Q: What does PBEsol+D3(BJ) give for Cd$_3$SiO$_5$ [P4/nmm, #129]?
A: The computed band gap is 0.86 eV.